- MgCdSn2F12 in I4/mmm: r2SCAN (remark: doubtful: the cell and its end members may not have kept one structure) mixing energy relative to MgSnF₆ and CdSnF₆ in the P4/mmm structure -11.44 meV per atom